{"compound": "Ni5Al3", "space_group": "Cmmm, No. 65", "system": "off-stoichiometric with 0.2 at% extra Ni, axes chosen so that a < b", "method": "RPBE + transition-state theory with r2SCAN vibrations", "remark": "the same calculation in r2SCAN missed its lab check on diffusion in compounds; a lower path may exist", "E_a of the net-transport (non-tracer) diffusivity of Ni along a at 300 °C [eV]": 2.29, "log₁₀ of the a-axis Ni diffusivity for net mass transport (not the tracer diffusivity) in cm²/s at 100 °C": -31.9, "log₁₀ of the a-axis Ni diffusivity for net mass transport (not the tracer diffusivity) in cm²/s at 300 °C": -21.1, "log₁₀ of the a-axis Ni diffusivity for net mass transport (not the tracer diffusivity) in cm²/s at 400 °C": -18.1}
{"compound": "Al3Ni", "space_group": "Pnma", "system": "stoichiometric crystal", "method": "r2SCAN + transition-state theory with r2SCAN vibrations", "remark": "this method missed its lab check on diffusion in compounds; leaves out a mechanism that could be faster; a lower path may exist", "E_a of the net-transport (non-tracer) diffusivity of Ni along a at 300 °C [eV]": 2.56, "log₁₀ of the a-axis Ni diffusivity for net mass transport (not the tracer diffusivity) in cm²/s at 100 °C": -35.1, "log₁₀ of the a-axis Ni diffusivity for net mass transport (not the tracer diffusivity) in cm²/s at 300 °C": -23.0, "log₁₀ of the a-axis Ni diffusivity for net mass transport (not the tracer diffusivity) in cm²/s at 400 °C": -19.7, "pre-exponential factor of the net-transport (not tracer) diffusion coefficient of Ni along a [cm²/s]": 0.3, "ΔV* for Ni diffusion ∥ a (net transport, not tracer) [atomic volumes]": 0.27}